First-principles data

[r2SCAN+rVV10] Cl3 I2 Np1 (Imm2): conduction-band density-of-states effective mass = 7.4 m0, conduction band effective density of states Nc at 300 K = 5e+20 cm^-3, energy difference from the first conduction band to the next with the same spin = 0.10 eV, hole eff. mass = 2.1 m0, valence-band density-of-states effective mass = 8.2 m0, effective DOS Nv (T = 300 K) = 5.9e+20 cm^-3
[r2SCAN] In1 Mg1 Nb1 Ru1 (F-43m): conduction-band density-of-states effective mass = 1.2 m0, conduction band effective density of states Nc at 300 K = 3.2e+19 cm^-3, E_CB2 − E_CB1 = 0.25 eV, hole eff. mass = 0.62 m0, valence-band density-of-states effective mass = 2.6 m0, effective DOS Nv (T = 300 K) = 1e+20 cm^-3
[r2SCAN] CsMoO2(NO3)3 (C2): conduction-band density-of-states effective mass = 12 m0, conduction band effective density of states Nc at 300 K = 1e+21 cm^-3, E_CB2 − E_CB1 = 0.01 eV, valence-band density-of-states effective mass = 21 m0, effective DOS Nv (T = 300 K) = 2.4e+21 cm^-3, energy spacing of the two uppermost valence bands = 0.00 eV
[r2SCAN+rVV10] Ba4 Br10 Pb1 (Immm): conduction-band density-of-states effective mass = 2.1 m0, conduction band effective density of states Nc at 300 K = 7.4e+19 cm^-3, E_CB2 − E_CB1 = 0.48 eV, hole eff. mass = 1.3 m0, valence-band density-of-states effective mass = 3.9 m0, effective DOS Nv (T = 300 K) = 1.9e+20 cm^-3
[r2SCAN+rVV10] Se3 Sr2 (C2/c): conduction-band density-of-states effective mass = 2.6 m0, conduction band effective density of states Nc at 300 K = 1.1e+20 cm^-3, E_CB2 − E_CB1 = 0.00 eV, hole eff. mass = 1.2 m0, valence-band density-of-states effective mass = 5.1 m0, effective DOS Nv (T = 300 K) = 2.9e+20 cm^-3
[r2SCAN+U] Ca1 O13 P3 V3 (P2₁): conduction-band density-of-states effective mass = 10 m0, conduction band effective density of states Nc at 300 K = 8e+20 cm^-3, energy difference from the first conduction band to the next with the same spin = 0.00 eV, separation between Ec↑ and Ec↓ = 1.27 eV, hole eff. mass = 6.3 m0, valence-band density-of-states effective mass = 5.9 m0
[r2SCAN+U+rVV10] Cl8 Co2 Cr1 Rb1 (R-3): conduction-band density-of-states effective mass = 13 m0, conduction band effective density of states Nc at 300 K = 1.1e+21 cm^-3, energy difference from the first conduction band to the next with the same spin = 0.00 eV, separation between Ec↑ and Ec↓ = 1.31 eV, hole eff. mass = 7.1 m0, valence-band density-of-states effective mass = 7.4 m0
[r2SCAN+rVV10] La2 O1 Se2 (Cmc2₁): conduction-band density-of-states effective mass = 0.66 m0, conduction band effective density of states Nc at 300 K = 1.3e+19 cm^-3, E_CB2 − E_CB1 = 0.65 eV, hole eff. mass = 1.9 m0, valence-band density-of-states effective mass = 5.6 m0, effective DOS Nv (T = 300 K) = 3.3e+20 cm^-3
[r2SCAN] Nd3Tb(PO4)4 (Cm): conduction-band density-of-states effective mass = 5.9 m0, conduction band effective density of states Nc at 300 K = 3.6e+20 cm^-3, E_CB2 − E_CB1 = 0.14 eV, hole eff. mass = 3.8 m0, valence-band density-of-states effective mass = 4.9 m0, effective DOS Nv (T = 300 K) = 2.7e+20 cm^-3
[r2SCAN] BaHCl (P4/nmm): conduction-band density-of-states effective mass = 0.57 m0, conduction band effective density of states Nc at 300 K = 1.1e+19 cm^-3, E_CB2 − E_CB1 = 1.10 eV, hole eff. mass = 1.9 m0, valence-band density-of-states effective mass = 4.2 m0, effective DOS Nv (T = 300 K) = 2.2e+20 cm^-3
[r2SCAN] O3 Pb1 S1 (Pnma): conduction-band density-of-states effective mass = 3.5 m0, conduction band effective density of states Nc at 300 K = 1.6e+20 cm^-3, E_CB2 − E_CB1 = 0.00 eV, hole eff. mass = 4.7 m0, valence-band density-of-states effective mass = 7.5 m0, effective DOS Nv (T = 300 K) = 5.1e+20 cm^-3
[r2SCAN+rVV10] Cu1 Sc1 Sn1 Te3 (P2₁/m): conduction-band density-of-states effective mass = 0.93 m0, conduction band effective density of states Nc at 300 K = 2.3e+19 cm^-3, E_CB2 − E_CB1 = 0.00 eV, hole eff. mass = 0.52 m0, valence-band density-of-states effective mass = 2.1 m0, effective DOS Nv (T = 300 K) = 7.4e+19 cm^-3
[r2SCAN] Ba3 F10 Pa1 (Cmcm): conduction-band density-of-states effective mass = 21 m0, conduction band effective density of states Nc at 300 K = 2.3e+21 cm^-3, energy difference from the first conduction band to the next with the same spin = 0.00 eV, separation between Ec↑ and Ec↓ = 0.62 eV, valence-band density-of-states effective mass = 25 m0, effective DOS Nv (T = 300 K) = 3.2e+21 cm^-3
[r2SCAN] Bi2(O2)F6 (P21/c): conduction-band density-of-states effective mass = 17 m0, conduction band effective density of states Nc at 300 K = 1.7e+21 cm^-3, energy difference from the first conduction band to the next with the same spin = 0.00 eV, hole eff. mass = 4.2 m0, valence-band density-of-states effective mass = 3.2 m0, effective DOS Nv (T = 300 K) = 1.4e+20 cm^-3
[r2SCAN+U] Fr4CdNi3F12 (R-3m): conduction-band density-of-states effective mass = 0.79 m0, conduction band effective density of states Nc at 300 K = 1.8e+19 cm^-3, energy difference from the first conduction band to the next with the same spin = 0.15 eV, hole eff. mass = 47 m0, valence-band density-of-states effective mass = 16 m0, effective DOS Nv (T = 300 K) = 1.5e+21 cm^-3
[r2SCAN+U] O6 Pu1 Ra2 U1 (Fm-3m): conduction-band density-of-states effective mass = 1.8 m0, conduction band effective density of states Nc at 300 K = 6e+19 cm^-3, energy difference from the first conduction band to the next with the same spin = 0.00 eV, separation between Ec↑ and Ec↓ = 0.68 eV, valence-band density-of-states effective mass = 30 m0, effective DOS Nv (T = 300 K) = 4.1e+21 cm^-3
[r2SCAN] BiScO3 (C2/m): conduction-band density-of-states effective mass = 1.5 m0, conduction band effective density of states Nc at 300 K = 4.6e+19 cm^-3, E_CB2 − E_CB1 = 0.22 eV, hole eff. mass = 2.3 m0, valence-band density-of-states effective mass = 4.1 m0, effective DOS Nv (T = 300 K) = 2.1e+20 cm^-3
[r2SCAN] Sr3Hf2O7 (Ccce): conduction-band density-of-states effective mass = 1.3 m0, conduction band effective density of states Nc at 300 K = 3.9e+19 cm^-3, E_CB2 − E_CB1 = 0.00 eV, hole eff. mass = 2.5 m0, valence-band density-of-states effective mass = 4.4 m0, effective DOS Nv (T = 300 K) = 2.3e+20 cm^-3
[r2SCAN+rVV10] Fr2 Hf1 S3 (Cmcm): conduction-band density-of-states effective mass = 2.2 m0, conduction band effective density of states Nc at 300 K = 8.4e+19 cm^-3, E_CB2 − E_CB1 = 0.77 eV, hole eff. mass = 0.77 m0, valence-band density-of-states effective mass = 2.4 m0, effective DOS Nv (T = 300 K) = 9.3e+19 cm^-3
[r2SCAN+rVV10] Bi1 Na3 (P-3c1): conduction-band density-of-states effective mass = 0.047 m0, conduction band effective density of states Nc at 300 K = 2.5e+17 cm^-3, E_CB2 − E_CB1 = 1.20 eV, hole eff. mass = 1.2 m0, valence-band density-of-states effective mass = 2.6 m0, effective DOS Nv (T = 300 K) = 1e+20 cm^-3
[r2SCAN+rVV10] Cd5 Se1 Te4 (P3m1): conduction-band density-of-states effective mass = 0.13 m0, conduction band effective density of states Nc at 300 K = 1.1e+18 cm^-3, E_CB2 − E_CB1 = 0.47 eV, hole eff. mass = 0.94 m0, valence-band density-of-states effective mass = 1.3 m0, effective DOS Nv (T = 300 K) = 3.6e+19 cm^-3
[r2SCAN] S6 Sc1 Y3 (P2₁/m): conduction-band density-of-states effective mass = 1.1 m0, conduction band effective density of states Nc at 300 K = 3e+19 cm^-3, E_CB2 − E_CB1 = 0.45 eV, hole eff. mass = 0.76 m0, valence-band density-of-states effective mass = 1.1 m0, effective DOS Nv (T = 300 K) = 3.1e+19 cm^-3
[r2SCAN+rVV10] C₁₈H₁₆B₂F₈N₄ (P-1): conduction-band density-of-states effective mass = 8.7 m0, conduction band effective density of states Nc at 300 K = 6.5e+20 cm^-3, E_CB2 − E_CB1 = 0.16 eV, hole eff. mass = 1.7 m0, valence-band density-of-states effective mass = 2.2 m0, effective DOS Nv (T = 300 K) = 8.4e+19 cm^-3
[r2SCAN] F4 La2 S2 Sr1 (I4/mmm): conduction-band density-of-states effective mass = 0.79 m0, conduction band effective density of states Nc at 300 K = 1.7e+19 cm^-3, E_CB2 − E_CB1 = 0.68 eV, hole eff. mass = 0.79 m0, valence-band density-of-states effective mass = 3.5 m0, effective DOS Nv (T = 300 K) = 1.6e+20 cm^-3
[r2SCAN+U] Co1 Mn2 O24 P6 V3 (P1): conduction-band density-of-states effective mass = 6.0 m0, conduction band effective density of states Nc at 300 K = 3.7e+20 cm^-3, energy difference from the first conduction band to the next with the same spin = 0.01 eV, valence-band density-of-states effective mass = 16 m0, effective DOS Nv (T = 300 K) = 1.6e+21 cm^-3, separation of the two highest valence bands in the VBM spin channel = 0.19 eV
[r2SCAN] K3 O8 Pu1 V2 (P-3m1): conduction-band density-of-states effective mass = 1.7 m0, conduction band effective density of states Nc at 300 K = 5.3e+19 cm^-3, energy difference from the first conduction band to the next with the same spin = 0.00 eV, separation between Ec↑ and Ec↓ = 0.29 eV, valence-band density-of-states effective mass = 25 m0, effective DOS Nv (T = 300 K) = 3.1e+21 cm^-3
[r2SCAN] Ba1 Eu1 K1 O6 W1 (F-43m): conduction-band density-of-states effective mass = 3.1 m0, conduction band effective density of states Nc at 300 K = 1.4e+20 cm^-3, energy difference from the first conduction band to the next with the same spin = 2.41 eV, separation between Ec↑ and Ec↓ = 2.17 eV, hole eff. mass = 2.5 m0, valence-band density-of-states effective mass = 3.1 m0
[r2SCAN+rVV10] Br5 Ga1 Ge1 (Cc): conduction-band density-of-states effective mass = 2.1 m0, conduction band effective density of states Nc at 300 K = 7.6e+19 cm^-3, E_CB2 − E_CB1 = 0.31 eV, hole eff. mass = 1.0 m0, valence-band density-of-states effective mass = 1.5 m0, effective DOS Nv (T = 300 K) = 4.5e+19 cm^-3
[r2SCAN+rVV10] C₅H₅CuN₄ (Pca2₁): conduction-band density-of-states effective mass = 11 m0, conduction band effective density of states Nc at 300 K = 9.1e+20 cm^-3, E_CB2 − E_CB1 = 0.00 eV, hole eff. mass = 4.3 m0, valence-band density-of-states effective mass = 9.4 m0, effective DOS Nv (T = 300 K) = 7.3e+20 cm^-3
[r2SCAN] Rb2K4Zn2O5 (C2/m): conduction-band density-of-states effective mass = 0.44 m0, conduction band effective density of states Nc at 300 K = 7.3e+18 cm^-3, E_CB2 − E_CB1 = 1.72 eV, hole eff. mass = 7.7 m0, valence-band density-of-states effective mass = 14 m0, effective DOS Nv (T = 300 K) = 1.4e+21 cm^-3
[r2SCAN+rVV10] C16H12MnN8 (C2/c): conduction-band density-of-states effective mass = 6.0 m0, conduction band effective density of states Nc at 300 K = 3.7e+20 cm^-3, energy difference from the first conduction band to the next with the same spin = 0.08 eV, valence-band density-of-states effective mass = 17 m0, effective DOS Nv (T = 300 K) = 1.7e+21 cm^-3, separation of the two highest valence bands in the VBM spin channel = 0.30 eV
[r2SCAN] Ag1 B2 F8 Tl1 (R-3): conduction-band density-of-states effective mass = 0.77 m0, conduction band effective density of states Nc at 300 K = 1.7e+19 cm^-3, E_CB2 − E_CB1 = 2.34 eV, valence-band density-of-states effective mass = 44 m0, effective DOS Nv (T = 300 K) = 7.4e+21 cm^-3, energy spacing of the two uppermost valence bands = 0.00 eV